DFT results

Formula & Case & Method & Remark & Core-level Cu 2p3/2 binding energy (from the Fermi level, calibrated to one measured line) [eV] & Core-level Cu 2p3/2 binding-energy shift (relative to the substrate's own line) [eV] & Initial-state part of the Cu 2p3/2 shift (relative to the substrate's own line) [eV] & Final-state (screening) part of the Cu 2p3/2 shift (relative to the substrate's own line) [eV] \\
\hline
bare Cu(111) surface & surface Cu atom (bonded to 9 Cu, and to Mo of the adsorbate; level with the adsorbate-free surface's top heavy atom) beside the adsorbed product of the step MoO2Cl2 → MoO2Cl* + Cl*, coverage 1.14 per nm² & r2SCAN ΔSCF on r2SCAN+rVV10 geometries & its lab check passed, but had no case like this; the product may have lower forms & 933.01 & 0.20 & 0.46 & -0.26 \\